DFT results

## K2FeFCl4 (space group P4/mmm)
LDA results
remark: not the ground state
maximum local spin moment: 3.697 μ_B

## BaMoCl6 (space group R-3)
r2SCAN results
maximum local spin moment: 1.659 μ_B

## C10H10FeN4O10 (space group P-1), at 3 GPa
optB88-vdW results
maximum local spin moment: 3.576 μ_B

## MgNiO2 (space group Pmmm)
r2SCAN results
maximum local spin moment: 1.532 μ_B